Computed values

r²SCAN predicts that a dilute Mg solute in FeCo3 in Pm-3m has a solution energy of Mg of 0.64 eV, a solution energy of Mg at the solubility limit of 0.64 eV and a misfit volume of Mg of 4.2 Å3.
the study of adsorption in HSE06 (starting from r2SCAN's structures) gives a (10-10) slab of Zr2InN MAX phase an adsorption energy E_ads of H at the HSE06 level of -0.714 eV.
r²SCAN predicts that the (112) surface of TaMn2Pt9 in P4/mmm has an E_surf of 2.06 J/m2.
r²SCAN predicts that La12MgNi6 in Im-3 has a net spin moment of 0.00 μB per atom.
r²SCAN predicts that a (0 1 2) slab of D0a NbPt3 has a workfunction of 5.03 eV.
r²SCAN predicts that Tb2Ir2Be in C2/c has an average volume per atom of 19.0 Å^3/atom.
r²SCAN gives interstitial carbon (C_i) in Ti6N in P-31m an Eb of one added C atom of 1.84 eV, a change in cell volume induced by one extra carbon atom of 6.0 Å3 and a change in total magnetic moment of the cell on adding one C atom of 0.00 μB.
r²SCAN gives CsCu3S2 in P-3m1 a modulus of elasticity in shear of 9 GPa and an elastic modulus (E) of 24 GPa.
r²SCAN predicts that CeNi2Cu2Al in Cmmm has a heat of formation of -0.35 eV/atom.
r²SCAN gives the (001) surface of Ca5Zr3F22 in P21212 an E_surf of 0.46 J/m2.
r2SCAN+U predicts that Ca24Co5AlO36 in P-3 has a heat of formation of -2.74 eV/atom.
r²SCAN predicts that a neutral zinc vacancy (VZn) in Mg3ZnS4 in P-43m has a change in net spin moment caused by a single vacancy of 2 μB.
r2SCAN+rVV10 predicts that a (1 2 1) slab of Hf3Ge in P42/n has an E_surf of 2.35 J/m2.
r2SCAN+rVV10 gives Ca3SnSe4 in Pm-3m a net spin moment of 0.00 μB per atom.
r²SCAN gives ScIn3N4 in Cm an ion-clamped dielectric constant (r²SCAN) of 6.81.
r2SCAN+rVV10 predicts that a (1 1 0) slab of Ga2TeS2 in I41md has an E_surf of 0.66 J/m2.
r²SCAN predicts that a (1 1 2) slab of BaPtAuSn2 in P4/nmm has a workfunction of 3.68 eV.
DD-RSH-CAM with spin-orbit coupling predicts that Mg2ZnO3 in P-3m1 has a calculated bandgap difference (lowest direct − fundamental, DD-RSH-CAM) of 0.15 eV.
r²SCAN predicts that a (1 3 0) slab of HfNb2C3 in Immm has an E_surf of 1.66 J/m2.
r²SCAN predicts that Tc5Si3 in I4/mcm has a net spin moment of 0.00 μB per atom.
r2SCAN (on a learned potential's structures, which DFT didn't relax again where its forces were small, with any size correction from that potential's own relaxations) gives TiGeO4 in Cmmm a migration energy Em of H_i along the easiest route of 0.748 eV.
r2SCAN+rVV10 predicts that Mg3O(OH)4 in P-3m1 has a heat of formation of -2.08 eV/atom.
r2SCAN+rVV10 predicts that CsPb2I5 in I4/mcm has a modulus of elasticity in shear of 10 GPa and an elastic modulus (E) of 24 GPa.
r2SCAN+rVV10 predicts that AgH7C5O2 in P21/c has an average volume per atom of 8.7 Å^3/atom.